First-principles data

Task: estimate the harmonic transition-state theory on r2SCAN+rVV10//rev-vdW-DF2 result for the reaction C2H6* → 2 CH3* on Ru(0001) (remark: the same calculation in rev-vdW-DF2 missed its lab check on barriers).
Answer: log10 of the forward rate constant in s⁻¹ (200 °C) -8.4, log10 of the forward rate constant in s⁻¹ (300 °C) -4.9, log10 of the forward rate constant in s⁻¹ (400 °C) -2.5, log10 of the backward rate constant in s⁻¹ (300 °C, per site at unit coverages) -10.5 and log10 of the reaction probability per collision from the gas (300 °C) -16.0

Q: What does PBEsol ΔSCF on r2SCAN+rVV10 geometries give for a Cl atom (bonded to Si, and to Hf of the surface; one of 3 alike) of intact adsorbed Si2Cl6 on monoclinic HfO2(-111) hydroxylated to 2.3 bridged and 2.3 terminal OH groups/nm² (surface concentration Γ = 0.76 nm⁻²) (remark: its lab check passed, but had no case like this; partly dissociated, with a bond stretched by over 18%; at best metastable, as a reacted form is lower)?
A: The core-level Cl 2p3/2 binding energy (from the vacuum level of the adsorbate-free surface, calibrated to one measured line) is 203.59 eV.

Task: estimate the LAK on r2SCAN geometries result for a Ga atom (bonded to 4 O; 3.60 Å from the defect) at interstitial H (charge +1; as a hydroxyl; nearest metals Ga at 2.3 Å, Zn at 2.4 Å, Ga at 2.7 Å, Zn at 2.9 Å and Ga at 3.6 Å) in amorphous InGaZnO_x (In/Ga/Zn molar ratio 1/1/2) (remark: such values missed their lab check; a learned potential made the glass).
Answer: quadrupole coupling C_Q of ⁷¹Ga -16.2 MHz

Q: What does ωB97X-D3(BJ) give for the transition state of the gas-phase reaction HfCpCl3 + B(OH)(OSiH3)2 → Hf(OB(OSiH3)2)Cl3 + CpH (singlet path; second reactant: a molecular model of boron's hydroxyl; surface modeled: silica) (remark: another of the model's groups binds in the highest saddle, which may lie too low)?
A: The Hf-C distance (breaking bond) is 2.58 Å, the Hf-C Mayer bond order (breaking bond) is 0.59, the H-O distance (breaking bond) is 1.26 Å, the H-O Mayer bond order (breaking bond) is 0.34, the Hf-O distance (forming bond) is 2.14 Å and the Hf-O Mayer bond order (forming bond) is 0.62.

Q: What does r2SCAN-D4/SMD//B3LYP-D4 give for the aqueous cleavage of the Si-O bond of Si(OH)-O at a bridgehead of the cage Si(OSiH2O)3SiH (a cluster model of SiO2) by acid hydrolysis with H3O⁺ (3 additional explicit water molecules, 1 M etchant, associative pathway, not the lowest path found) (remark: this method missed its lab check; probably too high, as the hydronium must stay beside the bond)?
A: The Gibbs energy barrier at 25 °C (largest rise from the reactants or any minimum reached first) is 93.0 kJ/mol.

Q: What does B2GP-PLYP-D3(BJ)//ωB97X-D3(BJ) give for the gas-phase dissociative electron attachment e⁻ + GaMe(OH) → Ga(OH) + CH3⁻ (remark: not checked against measurements)?
A: The thermochemical threshold energy at 0 K is 0.92 eV.

Q: What does r2SCAN+rVV10 give for S-doped rutile TiO2 (1 S replacing O in 8 formula units) (stress-free, space group Cm, the ideal rutile cell's axes a ≤ b) (remark: not checked against measurements; the cell is polar, so this may be a frozen ferroelectric's response; undoped rutile TiO2 comes out much too soft; includes local shifts around the defects)?
A: The ionic polarization from formal charges is 28.7 μC/cm².

Task: estimate the r2SCAN+rVV10 result for one triplet O2 molecule in SiO2 in a low-density amorphous state (saddle point at one cell's diffusion bottleneck, centred 3.19 Å from the closest atom of the pristine glass, with a shortest contact of 3.19 Å (O–O)) (remark: the glass is a bond-switching model; the search can miss sites where the gas takes an electron or reacts; what the saddle joins is unconfirmed; the top is approximate, as no saddle converged).
Answer: Bader charge of the molecule -0.01 e, share of the free molecule's spin that stays on it 1, bond length in the molecule 1.225 Å, largest displacement of an atom of the glass 0.01 Å and strain energy of the glass 0.00 eV